DFT results

HfZrV4 in F222 | r2SCAN | absolute value of the spin moment μS at the V site (SOC included) 1.17 Bohr magnetons
orthorhombic Ir3VTi2 in Pmmm | r2SCAN | absolute value of the spin moment μS at the V site (SOC included) 0.91 Bohr magnetons | net spin magnetisation including spin-orbit coupling 0.90 μB per formula unit
monoclinic HfPuCl6 in C2/m | r2SCAN+rVV10 | absolute value of the spin moment μS at the Pu site (SOC included) 4.97 Bohr magnetons | absolute value of the spin moment μS at the Hf site (SOC included) 0.21 Bohr magnetons | net spin magnetisation including spin-orbit coupling 5.86 μB per formula unit
monoclinic Ce5LiTe8 in C2 | r2SCAN+rVV10 | absolute value of the spin moment μS at the Ce site (SOC included) 1.03 Bohr magnetons | net spin magnetisation including spin-orbit coupling 0.99 μB per formula unit
hexagonal SnSr3N in P63/mmc | r2SCAN+rVV10 | absolute value of the spin moment μS at the Sn site (SOC included) 0.00 Bohr magnetons | net spin magnetisation including spin-orbit coupling 0.00 μB per formula unit
Ni6PdPt12 in R-3 | r2SCAN | absolute value of the spin moment μS at the Ni site (SOC included) 1.00 Bohr magnetons | absolute value of the spin moment μS at the Pd site (SOC included) 0.15 Bohr magnetons | absolute value of the spin moment μS at the Pt site (SOC included) 0.29 Bohr magnetons | net spin magnetisation including spin-orbit coupling 9.13 μB per formula unit
cubic HfFeSr2O6 in Fm-3m | r2SCAN+U | absolute value of the spin moment μS at the Fe site (SOC included) 3.57 Bohr magnetons
Cs3PbMn2Cl9 in P-3m1 | r2SCAN+U+rVV10 | absolute value of the spin moment μS at the Mn site (SOC included) 4.46 Bohr magnetons
tetragonal SnZr2Sc in P4/mmm | r2SCAN | absolute value of the spin moment μS at the Zr site (SOC included) 0.22 Bohr magnetons
Hf3TiIn4 in Pmna | r2SCAN | absolute value of the spin moment μS at the Ti site (SOC included) 1.20 Bohr magnetons
orthorhombic Co5Fe6WY in Imm2 | r2SCAN | absolute value of the spin moment μS at the Y site (SOC included) 0.23 Bohr magnetons | absolute value of the spin moment μS at the W site (SOC included) 0.30 Bohr magnetons | net spin magnetisation including spin-orbit coupling 23.37 μB per formula unit
monoclinic Sn5Fe2Hf4 in P2/m | r2SCAN | absolute value of the spin moment μS at the Fe site (SOC included) 1.56 Bohr magnetons
CsCrNpS4 in P-1 | r2SCAN+rVV10 | absolute value of the spin moment μS at the Cr site (SOC included) 2.06 Bohr magnetons | absolute value of the spin moment μS at the Np site (SOC included) 3.35 Bohr magnetons | net spin magnetisation including spin-orbit coupling 5.87 μB per formula unit
trigonal Nb6BiTe8 in P-3 | r2SCAN | absolute value of the spin moment μS at the Bi site (SOC included) 0.00 Bohr magnetons
MnCoPtZn in F-43m | r2SCAN | absolute value of the spin moment μS at the Mn site (SOC included) 3.79 Bohr magnetons | absolute value of the spin moment μS at the Co site (SOC included) 1.69 Bohr magnetons
AuCrI4 in C2/c | r2SCAN+U+rVV10 | absolute value of the spin moment μS at the Cr site (SOC included) 3.25 Bohr magnetons | net spin magnetisation including spin-orbit coupling 3.02 μB per formula unit
Ga2UCl6 in P21/c | r2SCAN+U | absolute value of the spin moment μS at the U site (SOC included) 1.77 Bohr magnetons | net spin magnetisation including spin-orbit coupling 1.91 μB per formula unit
triclinic PuCuKCl6 in P-1 | r2SCAN+U+rVV10 | absolute value of the spin moment μS at the Cu site (SOC included) 0.20 Bohr magnetons | absolute value of the spin moment μS at the Pu site (SOC included) 3.92 Bohr magnetons | net spin magnetisation including spin-orbit coupling 3.85 μB per formula unit
trigonal UKRbF6 in P-31c | r2SCAN+U | absolute value of the spin moment μS at the U site (SOC included) 1.56 Bohr magnetons | net spin magnetisation including spin-orbit coupling 1.89 μB per formula unit
triclinic WFeSr2O6 in P-1 | r2SCAN+U | absolute value of the spin moment μS at the Fe site (SOC included) 3.47 Bohr magnetons
orthorhombic CoHf4C2 in Cmcm | r2SCAN | absolute value of the spin moment μS at the Co site (SOC included) 0.67 Bohr magnetons
cubic PaGdBa2O6 in Fm-3m | r2SCAN | absolute value of the spin moment μS at the Gd site (SOC included) 6.80 Bohr magnetons | net spin magnetisation including spin-orbit coupling 6.97 μB per formula unit
SrAmTiO4 in I4mm | r2SCAN+U | absolute value of the spin moment μS at the Am site (SOC included) 5.77 Bohr magnetons
tetragonal HgCu2Ba3O6 in P4/mmm | r2SCAN+U | absolute value of the spin moment μS at the Cu site (SOC included) 0.55 Bohr magnetons
monoclinic MnTlRbCl4 in P21/m | r2SCAN+U+rVV10 | absolute value of the spin moment μS at the Mn site (SOC included) 4.28 Bohr magnetons
tetragonal AuFe2Hf3 in P4/mmm | r2SCAN | absolute value of the spin moment μS at the Fe site (SOC included) 1.60 Bohr magnetons
Fe2IrO6 in Pnnm | r2SCAN+U | absolute value of the spin moment μS at the Fe site (SOC included) 3.85 Bohr magnetons | absolute value of the spin moment μS at the Ir site (SOC included) 0.88 Bohr magnetons
La12Co6Sn in Im-3 | r2SCAN | absolute value of the spin moment μS at the Co site (SOC included) 0.90 Bohr magnetons | net spin magnetisation including spin-orbit coupling 0.63 μB per formula unit
triclinic PuInKCl5 in P-1 | r2SCAN+U | absolute value of the spin moment μS at the Pu site (SOC included) 4.55 Bohr magnetons | net spin magnetisation including spin-orbit coupling 4.86 μB per formula unit
triclinic MnLaTl2Br8 in P-1 | r2SCAN+U+rVV10 | absolute value of the spin moment μS at the Mn site (SOC included) 4.02 Bohr magnetons | net spin magnetisation including spin-orbit coupling 4.01 μB per formula unit
trigonal IrCeI in P-3m1 | r2SCAN+rVV10 | absolute value of the spin moment μS at the Ce site (SOC included) 0.97 Bohr magnetons
monoclinic PaBi2Na2Se6 in C2/m | r2SCAN+rVV10 | absolute value of the spin moment μS at the Pa site (SOC included) 0.89 Bohr magnetons | net spin magnetisation including spin-orbit coupling 0.92 μB per formula unit